Calculated properties

Crystal; Symmetry; System; Functional; Result
CdZn3Se2Te2; P3m1; (11-20)-oriented surface, 10.5 Å film; HSE06; electron affinity (EA) 3.6 eV
AlB2-type niobium diboride; P6/mmm; Te-on-B substitution, 1 in 16; PBEsol+DMFT; "largest long-lived d-shell local moment in the paramagnetic state 0.057 Bohr magnetons; largest instantaneous d-shell magnetic moment 1.694 Bohr magnetons"
MgCuS2; P3m1; (11-20) surface, 3.8 Å film; MGGAC; work function 5.8 eV
CaLaZn; I4mm; (110) surface, 10.2 Å film; r2SCAN+SOC; work function 2.9 eV